First-principles data

According to DFT-r2SCAN, a neutral Al-on-Co antisite in YCoAl5 (P4/mmm) (28-atom cell) has a N(E) within ~0.4 eV of E$_F$ of 0.309 states/eV per atom.

According to MS0, a neutral Cr antisite on the As site in CrCo$_5$As (No. 123) (cell size N$_{atoms}$ = 28) (remark: doubtful) has a N(E) within ~0.4 eV of E$_F$ of 0.463 states/eV per atom, a spin polarization ratio near the Fermi energy of -14.54 %, a net μ$_{spin}$ per cell of 12.8 μB and a largest single-site spin moment (m$_{max}$) of 2.428 μB.

At the DFT-PBEsol level, Ga substituting for Fe in Mn3FeAl4 (P4/mmm) (1 in 4) shows a N(E) within ~0.4 eV of E$_F$ of 0.685 states/eV per atom, a spin polarization ratio near the Fermi energy of -33.46 %, a net μ$_{spin}$ per cell of 27.62 μB and a largest single-site spin moment (m$_{max}$) of 2.314 μB.

According to MGGAC, Fe substituting for Cr in CrMnAl (No. 107) (substituted fraction x = 1/9) has a N(E) within ~0.4 eV of E$_F$ of 0.669 states/eV per atom.

At the DFT-r2SCAN level, neutral interstitial N in NbIrCo$_4$ (No. 216) (cell size N$_{atoms}$ = 24) shows a N(E) within ~0.4 eV of E$_F$ of 0.872 states/eV per atom, a spin polarization ratio near the Fermi energy of -51.03 %, a net μ$_{spin}$ per cell of 27.97 μB and a largest single-site spin moment (m$_{max}$) of 1.933 μB.

At the BEEF-vdW level, Fe substituting for Mn in L21 MnIr$_2$Ga (substituted fraction x = 1/8) shows a N(E) within ~0.4 eV of E$_F$ of 0.528 states/eV per atom, a spin polarization ratio near the Fermi energy of 77.95 %, a net μ$_{spin}$ per cell of 33.23 μB and a largest single-site spin moment (m$_{max}$) of 3.467 μB.

At the DFT-HSE06 level, Cu substituting for Nb (12-fold site) in Nb$_3$B$_2$ (No. 127) (substituted fraction x = 1/18) shows a N(E) within ~0.4 eV of E$_F$ of 0.253 states/eV per atom.

According to DFT-PBEsol, Se substituting for O in Ra$_2$YOsO$_6$ (No. 225) (substituted fraction x = 1/18) (remark: not the ground state; doubtful: the moment doesn't fit the electron count, so bands are partly filled on this k-mesh) has a N(E) within ~0.4 eV of E$_F$ of 0.320 states/eV per atom, a spin polarization ratio near the Fermi energy of 28.77 %, a net μ$_{spin}$ per cell of 7.764 μB and a largest single-site spin moment (m$_{max}$) of 1.394 μB.

At the DFT-PBEsol level, a neutral In interstitial in IrIn$_2$ (No. 225) (cell size N$_{atoms}$ = 24) shows a N(E) within ~0.4 eV of E$_F$ of 0.410 states/eV per atom.

According to DFT-PBEsol, Y$_4$Au$_3$Zn (No. 123) has a N(E) within ~0.4 eV of E$_F$ of 0.723 states/eV per atom.

According to DFT-PBEsol, Lu substituting for Sc (8-fold site) in Sc$_4$PtZn$_2$Ga (No. 166) (substituted fraction x = 1/16) has a N(E) within ~0.4 eV of E$_F$ of 0.593 states/eV per atom.

According to WC, Zr$_3$Pt$_4$Si$_4$ (No. 12) has a N(E) within ~0.4 eV of E$_F$ of 0.349 states/eV per atom.